Q: What does DFT-PBEsol give for Zr3Pt2PdAlIn2 (Amm2)?
A: The isotropic aggregate VS is 2.548 km/s and the Debye characteristic temperature from elastic data is 320.8 K.

Q: What does MACE-MPA-0 (machine-learned potential) give for La2Ni3AlGe4 (P-4m2)?
A: The heat of formation is -0.70 eV/atom.

Q: What does DFT (r2SCAN) give for Cl3 Pb1 (Fm-3m)?
A: The electron effective mass is 0.22 m₀.

Q: What does hybrid DFT (HSE06) give for a C atom occupying an O lattice site (CO) in O2 Sc5 (C2/c) (25% C-doped)?
A: The DOS within ~0.4 eV of EF is 0.695 states/eV per atom.

Task: estimate the PET-OMat-S (machine-learned potential) result for Sb1 Sc2 Se1 (P-6m2).
Answer: heat of formation -1.25 eV/atom

Q: What does PET-OMat-S (machine-learned potential) give for the neutral Se vacancy (VSe) (site 2 of 5) in Cd8 S2 Se5 Te1 (Cm) (32-atom host supercell, chemical potentials taken from the elemental phases)?
A: The E_f is 2.56 eV.

Q: What does HSE06+D3(BJ) give for a neutral Se vacancy (site 1 of 4) in SnPt2S2Se4 (Cm) (36-atom cell, from the pure elements) (remark: doubtful: it includes the strain energy of another functional's geometry)?
A: The E_f is 2.35 eV.

Q: What does PET-OMat-S (machine-learned potential) give for Ge1 Pd1 Pt1 Si3 V6 (Pm)?
A: The shear modulus (VRH average) is 54.73 GPa, the Young's modulus (Voigt–Reuss–Hill average) is 148.5 GPa, the ω_max(Γ) of the simulation cell is 418.0 1/cm, the energy relative to the composition-weighted average of PtPdV6Si4 and PtPdV6Ge4 in their Pm forms is 4.751 meV per atom, the Poisson's ratio from the Hill-averaged bulk and shear moduli is 0.357 and the vL (polycrystal) is 5.667 km/s.

Task: estimate the DFT (r2SCAN) result for the (110) surface of Sc2NiAg (P4/mmm) (6.7 Å film).
Answer: mean distance to the closest neighbouring atom 2.698 Å, z_max − z_min of the slab's atomic positions 4.563 Å and separation of the closest pair of atoms 2.500 Å

Task: estimate the r2SCAN+D3(BJ)-ATM result for a neutral Ba vacancy in Ba2GaNbO6 (P4/mmm) (30-atom cell).
Answer: total spin magnetic moment of the cell 2 μB and largest single-site spin moment (m_max) 0.334 μB

Q: What does DFT (r2SCAN) give for an Al3 Cu4 W1(110) slab (P4/mmm) (5.8-Å-thick slab)?
A: The DOS within ~0.2 eV of EF is 0.340 states/eV per atom.

Task: estimate the hybrid DFT (HSE06) result for an Al1 La1 Pt1 Si2(100) slab (I4mm) (13.0-Å-thick slab) (remark: doubtful: it includes the strain energy of another functional's geometry).
Answer: surface energy per unit area 1.06 J/m2